Calculated properties

HfVW$_{2}$Si$_{4}$ in Pmm2, lattice fixed to that of HfTiW$_{2}$Si$_{4}$ by PBEsol → density of states within about 0.2 eV of the Fermi level 0.559 states/eV per atom
B2 CoAl, +2.25% uniaxial deformation along [001], cell otherwise fixed by PBEsol → mean distance to the nearest neighbour 2.463 Å, shortest distance from Al to its first shell of neighbours 2.463 Å, longest distance from Al to its first shell of neighbours 2.463 Å